Task: estimate the r2SCAN+rVV10 result for SnIn2CaBr6 in R3, #146.
Answer: CBM effective mass 1.30 m0

Q: What does r2SCAN+U give for RbCe(SO4)2·H2O in P21/c, #14?
A: The average QTAIM atomic volume of Rb is 25.8 Å^3, the average QTAIM atomic volume of Ce is 17.1 Å^3, the average QTAIM atomic volume of H is 2.2 Å^3, the average QTAIM atomic volume of S is 3.5 Å^3 and the average QTAIM atomic volume of O is 16.0 Å^3.